First-principles data

[PBEsol+D3(BJ)] ordered Cd0.4Zn0.6S0.2Se0.8 (R3m): direction-averaged hole mass mh (harmonic mean) = 0.312 m0
[DFT-r2SCAN] AcLi3Sb2 (P-3m1): computed VBM–CBM gap = 0.6 eV